Calculated properties

When Ba2PdGa intermetallic (R3m) is calculated with r²SCAN+rVV10, the nearest neighbours (Pd–Ga) is 2.60 Å, the nearest neighbours (Ba–Ga) is 3.37 Å and the nearest neighbours (Ba–Pd) is 3.37 Å.